Computed values

Compound & Theory & Shortest distance to an Zr atom at the transition state of the lowest-barrier hop [angstrom] & h$_{TS}$ of the easiest hop (zero at the clean surface's outermost atom) [angstrom] & Magnitude of the adatom's Hirshfeld spin moment at the transition state of the lowest-barrier hop [μB] \\
\hline
single phosphorus atom on the (0001) face of zirconium & PBEsol & 2.53 & 1.81 & 0.00 \\